DFT results

## bixbyite In2O3, iron-on-indium substitution, S6-symmetric In site, charge +2, 3 unpaired electrons, no free-carrier scattering, 1e20 defects/cm³
r2SCAN + T-matrix and Boltzmann transport results
remark: this method missed its lab check on dopants that give free carriers; leaves out scattering by the defect's spin or reorientation; the change in the bonds probably reaches beyond the atoms calculated
κ_lat at 300 K with the defects modeled as pure mass disorder: 13.1 W m⁻¹ K⁻¹

## sublimation In2(dmap)2(Me)4(s) → In2(dmap)2(Me)4(g), molecular crystal in P21/c with Z = 4 in the primitive cell, ordered approximant of a disordered structure
r2SCAN+rVV10//rev-vdW-DF2 results
remark: the same calculation in rev-vdW-DF2 missed its lab check on differences between like compounds
static-lattice sublimation energy: 130.5 kJ/mol
Δ_subH at 298 K (approximated by static Δ_subE − 2RT): 125.6 kJ/mol